DFT results

DFT-HSE06 run on NiCuF6(11-20) surface in R-3, film 9.7 angstroms in thickness finished: highest spin magnetic moment among all atomic sites = 2.209 μB
r2SCAN+SOC run on Ge7Si4C in Cm, neutral Ge-on-Si antisite (site 4 of 4), 36 atoms per supercell finished: D(E) averaged from about 0.4 eV below to about 0.4 eV above EF = 0.066 states/eV per atom